Computed values

Within DFT (PBEsol), In2Sb2B3N7 [Imm2] is found to have a DOS near EF (about ±0.4 eV) of 0.146 states/eV per atom. CuPbSe₃Sn [P2₁/m, monoclinic] was studied in OFR2, where its DOS near EF (about ±0.4 eV) equals 0.398 states/eV per atom.